DFT results

We ran HSE06 on the (110) facet of V₅Mo₄ (I4/mmm) (d_slab = 12.9 Å) (remark: doubtful: it includes the strain energy of another functional's geometry) and found that its surface energy σ is 3.0 J m-2.
When the (110) facet of PdAg₂GaF₆ (P-1) (d_slab = 12.9 Å) is calculated with HSE12s (remark: doubtful: it includes the strain energy of another functional's geometry), the surface energy σ is 0.0 J m-2.
When the (10-10) surface of Ti6GeSi2 (P-62m) (17.8 Å film) is calculated with SG4 (remark: doubtful: it includes the strain energy of another functional's geometry), the surface energy σ is 2.6 J m-2.
We ran rigid-ion Morse (force field) on the (10-11) facet of SrAl₂Ge₂O₈ (P-3) (d_slab = 11.9 Å) and found that its surface energy σ is 1.4 J m-2.
We ran HISS on the (101) facet of ordered NbW₀.₈Mo₀.₂ (P4/mmm) (d_slab = 9.4 Å) (remark: doubtful: it includes the strain energy of another functional's geometry) and found that its surface energy σ is 3.6 J m-2.
When the (110) facet of ScTa₄Fe₅ (P4/mmm) (d_slab = 4.3 Å) is calculated with PET-OMat-S (machine-learned potential), the surface energy σ is 2.1 J m-2.
We ran r2SCAN+SOC on the (100) facet of MoPd₂ (Cmcm) (d_slab = 16.4 Å) (remark: doubtful: it includes the strain energy of another functional's geometry) and found that its surface energy σ is 2.3 J m-2.
We ran r2SCAN on the (110) facet of IrRhNi₂Al₄ (P4/mmm) (d_slab = 10.4 Å) and found that its surface energy σ is 1.8 J m-2.
When the (010) facet of Cs₂BaI₄ (C2/m) (d_slab = 10.2 Å) is calculated with r2SCAN+D4 (remark: doubtful: it includes the strain energy of another functional's geometry), the surface energy σ is 0.2 J m-2.
We ran PET-OMat-S (machine-learned potential) on the (001) facet of NiBi₂O₆ (P4₂/mnm) (d_slab = 9.8 Å) and found that its surface energy σ is 1.6 J m-2.
When the (100) facet of Ba₂HfS₂Se₂ (I4/mmm) (d_slab = 12.3 Å) is calculated with HSE06, the surface energy σ is 0.5 J m-2.
When the (001) surface of TiPd8 (I4/mmm) (5.8 Å film) is calculated with r2SCAN, the surface energy σ is 1.8 J m-2.